Computed values

HSE06 gives a Mg–Zn defect pair (Mg_Ga–Zn_Ga) in β-Ga2O3 [No. 12] (charge 0, spin 1, on the Ga site with 4 O at a mean 1.84 Å and the Ga site with 6 O at a mean 2.00 Å, about C1 symmetry, nucleus: O with 3 Ga at 1.86 to 2.00 Å, 2.49 Å from the atom with the most spin) (remark: the ground state is unsure) a principal component of A(¹⁷O) with the smallest absolute value of -5.10 MHz, an intermediate-magnitude principal value of the ¹⁷O hyperfine tensor of -5.22 MHz, a ¹⁷O HFC principal value Aii (greatest in magnitude) of -41.3 MHz and a core-polarization contribution to the ¹⁷O isotropic hyperfine coupling constant of 10.2 MHz.
HSE06 gives Lu on Hf's site in monoclinic HfO2 [P21/c] (charge +1, spin 1, about C1 symmetry, nucleus: O with 3 Hf at 2.05 to 2.17 Å, 3.86 Å from the atom with the most spin) (remark: a lower, rearranged state exists) a principal component of A(¹⁷O) with the smallest absolute value of 1.21 MHz, an intermediate-magnitude principal value of the ¹⁷O hyperfine tensor of 1.58 MHz, a ¹⁷O HFC principal value Aii (greatest in magnitude) of -30.9 MHz and a core-polarization contribution to the ¹⁷O isotropic hyperfine coupling constant of 9.13 MHz.
HSE06 gives a S–Na defect pair (S_O–Na_i) in alpha-quartz SiO2 [No. 154] (charge 0, spin 1/2, about C1 symmetry, nucleus: O with 2 Si at 1.59 to 1.69 Å, 1.69 Å from the atom with the most spin) a principal component of A(¹⁷O) with the smallest absolute value of -143 MHz, an intermediate-magnitude principal value of the ¹⁷O hyperfine tensor of -144 MHz, a ¹⁷O HFC principal value Aii (greatest in magnitude) of -179 MHz and a core-polarization contribution to the ¹⁷O isotropic hyperfine coupling constant of 6.60 MHz.
HSE06 gives Mn replacing La in A-La2O3 (charge +2, spin 1, about C3v symmetry, nucleus: O with 6 La at 2.46 to 2.86 Å, 5.83 Å from the atom with the most spin, mean of 3 alike) a principal component of A(¹⁷O) with the smallest absolute value of -0.23 MHz, an intermediate-magnitude principal value of the ¹⁷O hyperfine tensor of -0.23 MHz, a ¹⁷O HFC principal value Aii (greatest in magnitude) of -0.80 MHz and a core-polarization contribution to the ¹⁷O isotropic hyperfine coupling constant of 0.11 MHz.
HSE06 predicts that a Ga–Cu defect pair (Ga_Al–Cu_i) in α-Al2O3 (charge +2, spin 1/2, about C1 symmetry, nucleus: O with 4 Al at 1.89 to 2.07 Å and 1 Cu at 2.04 Å, 2.04 Å from the atom with the most spin) has a principal component of A(¹⁷O) with the smallest absolute value of -0.28 MHz, an intermediate-magnitude principal value of the ¹⁷O hyperfine tensor of -0.42 MHz, a ¹⁷O HFC principal value Aii (greatest in magnitude) of -11.8 MHz and a core-polarization contribution to the ¹⁷O isotropic hyperfine coupling constant of 2.25 MHz.
HSE06 predicts that Cd replacing Mg in rock-salt MgO (charge +1, spin 1/2, about D2h symmetry, nucleus: O with 6 Mg at 2.07 to 2.12 Å, 2.94 Å from the atom with the most spin, mean of 4 alike) has a principal component of A(¹⁷O) with the smallest absolute value of 0.84 MHz, an intermediate-magnitude principal value of the ¹⁷O hyperfine tensor of 0.88 MHz, a ¹⁷O HFC principal value Aii (greatest in magnitude) of -3.55 MHz and a core-polarization contribution to the ¹⁷O isotropic hyperfine coupling constant of 1.15 MHz.
HSE06 gives Ru replacing Ti in tetragonal SrTiO3 (charge +1, spin 3/2, about C1 symmetry, nucleus: O with 1 Ru at 1.91 Å, 1 Ti at 2.07 Å and 2 Sr at 2.66 to 2.74 Å, 1.91 Å from the atom with the most spin) (remark: some of the distortion may be the host's own) a principal component of A(¹⁷O) with the smallest absolute value of 6.45 MHz, an intermediate-magnitude principal value of the ¹⁷O hyperfine tensor of -8.97 MHz, a ¹⁷O HFC principal value Aii (greatest in magnitude) of -9.33 MHz and a core-polarization contribution to the ¹⁷O isotropic hyperfine coupling constant of 7.33 MHz.
HSE06 predicts that an Y–vacancy defect pair (Y_Ge–V_O) in quartz-type GeO2 (charge 0, spin 1/2, about C1 symmetry, nucleus: O with 2 Ge at 1.76 to 1.78 Å, 2.57 Å from the atom with the most spin) (remark: this charge is never the stable one) has a principal component of A(¹⁷O) with the smallest absolute value of -92.1 MHz, an intermediate-magnitude principal value of the ¹⁷O hyperfine tensor of -92.4 MHz, a ¹⁷O HFC principal value Aii (greatest in magnitude) of -123 MHz and a core-polarization contribution to the ¹⁷O isotropic hyperfine coupling constant of 6.68 MHz.
HSE06 gives a Ga–Sc defect pair (Ga_Hf–Sc_Hf) in ordered Hf0.5Zr0.5O2 [No. 7] (polar orthorhombic phase, Hf and Zr in alternate (001) planes, charge -1, spin 1/2, about C1 symmetry, nucleus: O with 1 Sc at 2.05 Å, 1 Zr at 2.11 Å and 1 Hf at 2.17 Å, 2.69 Å from the atom with the most spin) (remark: this charge is never the stable one) a principal component of A(¹⁷O) with the smallest absolute value of -2.09 MHz, an intermediate-magnitude principal value of the ¹⁷O hyperfine tensor of -2.32 MHz, a ¹⁷O HFC principal value Aii (greatest in magnitude) of -34.0 MHz and a core-polarization contribution to the ¹⁷O isotropic hyperfine coupling constant of 8.89 MHz.
HSE06 predicts that a Ta–Y defect pair (Ta_Zr–Y_Zr) in m-ZrO2 (charge +1, spin 1/2, about C1 symmetry, nucleus: O with 3 Zr at 2.03 to 2.18 Å, 2.77 Å from the atom with the most spin) has a principal component of A(¹⁷O) with the smallest absolute value of 0.14 MHz, an intermediate-magnitude principal value of the ¹⁷O hyperfine tensor of -0.24 MHz, a ¹⁷O HFC principal value Aii (greatest in magnitude) of -28.7 MHz and a core-polarization contribution to the ¹⁷O isotropic hyperfine coupling constant of 8.06 MHz.
HSE06 gives an Ag–vacancy defect pair (Ag_Zn–V_Zn) in zincite (ZnO) (charge -2, spin 1/2, about Cs symmetry, nucleus: O with 2 Zn at 1.89 Å and 1 Ag at 1.97 Å, 1.97 Å from the atom with the most spin) a principal component of A(¹⁷O) with the smallest absolute value of 14.5 MHz, an intermediate-magnitude principal value of the ¹⁷O hyperfine tensor of 15.2 MHz, a ¹⁷O HFC principal value Aii (greatest in magnitude) of -116 MHz and a core-polarization contribution to the ¹⁷O isotropic hyperfine coupling constant of 37.2 MHz.
HSE06 gives Al on Ti's site next to interstitial H in anatase TiO2 [I41/amd] (charge +1, spin 1/2, about Cs symmetry, nucleus: O with 1 Al at 1.92 Å and 2 Ti at 2.08 to 2.35 Å, with the most spin) (remark: a lower, rearranged state exists) a principal component of A(¹⁷O) with the smallest absolute value of 76.8 MHz, an intermediate-magnitude principal value of the ¹⁷O hyperfine tensor of 78.5 MHz, a ¹⁷O HFC principal value Aii (greatest in magnitude) of -312 MHz and a core-polarization contribution to the ¹⁷O isotropic hyperfine coupling constant of 111 MHz.